crystal, space group, method, result
BaSrPd₃P₃, No. 71, DFT (r2SCAN), quadrupole coupling size (Sr) 13.6 MHz; highest NQR line (Sr) 2.23 MHz
TiGa3, I4/mmm, DFT (r2SCAN), shear modulus 78.4 GPa; Young's modulus 191 GPa; Poisson ratio 0.22; density 6.95 g/cm³; hydrostatic bulk modulus 112 GPa; universal anisotropy index 0.04
CaCo₄O₈, No. 12, r2SCAN+U, energy above hull 79 meV/atom; density 5.63 g/cm³
In₄BiTe₂, No. 141, hybrid DFT (HSE06), computed band gap 0.0 eV
Rh₆B₂P, No. 12, DFT (r2SCAN), permittivity at 633 nm (ε1) -5.8; permittivity at 633 nm (ε2) 18
Ba₂InMoO₆, No. 139, r2SCAN+U, electron mass (in the ab plane) 3.3 m_e; electron mass (along c) 2.0 m_e
ZnZr₂F₁₁, No. 15, DFT (r2SCAN), mean Bader basin volume (Zn) 8.5 Å³; mean Bader basin volume (Zr) 9.7 Å³; mean Bader basin volume (F) 14.7 Å³
Ag3Zn8, C2/m, DFT (r2SCAN), "electrons per atom (filled shells, Ag 4d) 9.8; band centre from the Fermi level (filled shells, Ag 4d) -5.82 eV; electrons per atom (filled shells, Zn 3d) 10; band centre from the Fermi level (filled shells, Zn 3d) -8.06 eV"
Bi12FeO20, I222, r2SCAN+U, bulk modulus 60 GPa
UMoB₄, No. 65, DFT (r2SCAN), "sizes of spin moments (with spin-orbit coupling, U) 1.24 μB"
V2CuAl, P21/m, DFT (r2SCAN), mean Bader charge (V) 0.24 e; mean Bader charge (Cu) -1.25 e; mean Bader charge (Al) 0.78 e
C16H11MnMoO9S2, P-1, r2SCAN+rVV10, "electrons per atom (filled shells, Mn 3d) 6.0; band centre from the valence band top (filled shells, Mn 3d) -1.44 eV; electrons per atom (filled shells, Mo 4d) 4.9; band centre from the valence band top (filled shells, Mo 4d) -2.56 eV; electrons per atom (filled shells, H 1s) 0.7; band centre from the valence band top (filled shells, H 1s) -6.17 eV"
C6H6Au2N4Sn, C2/c, r2SCAN+rVV10, hole mass (along c) 0.23 m_e; hole mass (normal to the bc plane) 13 m_e; hole mass (along b) 34 m_e
NiPd₄Pt, No. 12, DFT (r2SCAN), states at Fermi level with spin-orbit coupling 1.06 per eV per atom
La₂OsO₅, No. 87, hybrid DFT (HSE06), computed band gap 1.9 eV
Ba₃SrIn₄, No. 123, DFT (r2SCAN), mean Bader basin volume (Ba) 31.5 Å³; mean Bader basin volume (Sr) 22.1 Å³; mean Bader basin volume (In) 46.6 Å³
xanthoconite (silver thioarsenite), -, r2SCAN shifted to the HSE06 gap, computed onset above band gap 0.06 eV; onset of direct absorption at 10 per μm 3.01 eV; direct absorption at 589 nm 0.00 per μm; efficiency of an ideal solar cell 0.5 μm thick by direct absorption 8.6 %
Ca₂Cu₅Ga₅, No. 47, DFT (r2SCAN), absorption of a small sphere in water (400 to 700 nm) 18 μm²/μm³; absorption of a small sphere in water (700 to 1350 nm) 4.8 μm²/μm³
Sr₃Fe₂O₄Cl₂, No. 139, r2SCAN+U, electron mass (in the ab plane) 2.2 m_e; electron mass (along c) 28 m_e
K2CdZn2S4, C2/m, DFT (r2SCAN), mean Bader basin volume (K) 21.3 Å³; mean Bader basin volume (Cd) 17.4 Å³; mean Bader basin volume (Zn) 12.8 Å³; mean Bader basin volume (S) 30.6 Å³
SrAu3, Pmmm, DFT (r2SCAN), mean Bader basin volume (Sr) 18.7 Å³; mean Bader basin volume (Au) 27.1 Å³
C₂₀H₁₅N₂OP, No. 2, r2SCAN+rVV10, "electrons per atom (filled shells, C 2p) 2.9; band centre from the valence band top (filled shells, C 2p) -4.49 eV; electrons per atom (filled shells, H 1s) 0.7; band centre from the valence band top (filled shells, H 1s) -5.47 eV; electrons per atom (filled shells, P 3p) 1.9; band centre from the valence band top (filled shells, P 3p) -5.36 eV"
Eu₂Nb₂O₇, No. 12, DFT (r2SCAN), energy above hull 77 meV/atom; cohesive energy 6.49 eV/atom; density 5.26 g/cm³
TlPbMnCl5, C2/c, r2SCAN+U+rVV10, field gradient Vzz (Tl) 13.3 ×10²¹ V/m²; field gradient's asymmetry (Tl) 0.29; field gradient Vzz (Pb) -18.1 ×10²¹ V/m²; field gradient's asymmetry (Pb) 0.06; field gradient Vzz (Mn) 1.74 ×10²¹ V/m²; field gradient's asymmetry (Mn) 0.98